Mo₃GeSi₅(110) surface (Imm2), 12.2 Å film by v2-sregTM → density of states within about 0.2 eV of the Fermi energy 0.313 states/eV per atom
Ag₃Cu₂Al₃(112̄0) surface (P3m1), 5.7 Å film by PBEsol (remark: doubtful) → density of states within about 0.2 eV of the Fermi energy 0.313 states/eV per atom
BaPt₄Si₄(100) surface (I4/m), 8.4 Å film by HSE06 → density of states within about 0.2 eV of the Fermi energy 0.288 states/eV per atom
InTeS₂(112̄0) surface (R3̄m), 7.5 Å film by TASK (remark: doubtful: the k-mesh, or the interpolation on it, may be too coarse) → density of states within about 0.2 eV of the Fermi energy 0.252 states/eV per atom
AgInSn₃(001) surface (C2/m), 11.6 Å film by HISS → density of states within about 0.2 eV of the Fermi energy 0.328 states/eV per atom
WRuNi₂(100) surface (I4/mmm), 3.6 Å film by PBEsol → density of states within about 0.2 eV of the Fermi energy 0.948 states/eV per atom
Ti2MoGe2 (P4/mbm), (100) surface, 13.2 Å film by HSE06 → density of states within about 0.2 eV of the Fermi energy 0.537 states/eV per atom
Y₄AgAl₃(110) surface (P4/mmm), 5.0 Å film by r2SCAN+SOC → density of states within about 0.2 eV of the Fermi energy 0.892 states/eV per atom